- tetragonal La2Rh3PdP4 (P-4m2): r2SCAN meta-GGA (ρλ)_max (worst transport axis) 47.7 ×10⁻¹⁶ Ω m², current spin polarization 7 %
- orthorhombic CsK2InAs2 (Ibam): r2SCAN+rVV10 number of 5p electrons per indium atom in filled states 1.8, number of 4s electrons per arsenic atom in filled states 1.7, DOS-weighted average of E − E_VBM over occupied As 4s states -9.41 eV, number of 4p electrons per arsenic atom in filled states 4.3, DOS-weighted average of E − E_VBM over occupied As 4p states -1.09 eV
- orthorhombic Fr2Se3 (Cmc21): r2SCAN+rVV10 electron band mass 0.51 m_0
- triclinic Ta2Nb4Mo (P-1): r2SCAN meta-GGA Im ε_inter at ħω = 3 eV 18, Im ε_inter at ħω = 5 eV 20
- BaPtAl4 (Pmma): r2SCAN meta-GGA atomic volume 21.9 Å³/atom
- orthorhombic ZrNiAl2 (Pnma): r2SCAN meta-GGA volume-normalized absorption cross section of a small nanosphere in water (400–700 nm) 16 μm²/μm³, volume-normalized absorption cross section of a small nanosphere in water (700–1350 nm) 4.7 μm²/μm³
- BiAmO3 (C2/m): r2SCAN meta-GGA electron band mass 5.20 m_0
- monoclinic TlMnF4 (C2/c): r2SCAN+U shear elastic modulus 16.2 GPa, tensile modulus 42.4 GPa, negative ratio of transverse to axial strain 0.31, crystallographic density Dx 6.14 g cm⁻³, bulk modulus −V(∂P/∂V) 37.3 GPa, universal elastic anisotropy index 4.4
- monoclinic NaCuCrS3 (P21/m): r2SCAN with spin–orbit coupling MAE density 0.076 MJ/m³, E_MAE 0.052 meV per magnetic atom, anisotropy field Ba 0.78 T, magnetic hardness parameter κ 1.26, theoretical maximum energy product 12 kJ/m³, spin magnetization μ₀M 0.25 T
- ScHf4In5 (P4/mmm): r2SCAN meta-GGA Vzz at the Sc nucleus 1.17 ×10²¹ V/m², (Vxx − Vyy)/Vzz at the Sc site 0.00, size of the Sc NMR quadrupolar coupling CQ 6.20 MHz, highest nuclear quadrupole resonance frequency of scandium 1.33 MHz
- Y2Ru3Pd (R-3m): r2SCAN meta-GGA Vzz at the Y nucleus -1.44 ×10²¹ V/m², (Vxx − Vyy)/Vzz at the Y site 0.00, Vzz at the Ru nucleus 3.93 ×10²¹ V/m², (Vxx − Vyy)/Vzz at the Ru site 0.37, size of the Ru NMR quadrupolar coupling CQ 43.7 MHz, highest nuclear quadrupole resonance frequency of ruthenium 12.8 MHz
- monoclinic Te3Cl2 (P21/c): r2SCAN+rVV10 n-type DOS effective mass 2.8 m_0, conduction band effective density of states Nc at 300 K 1.2e+20 per cm³, E_CB2 − E_CB1 0.05 eV, hole eff. mass 1.3 m_0, hole density-of-states effective mass 3.3 m_0, VB effective density of states at 300 K 1.5e+20 per cm³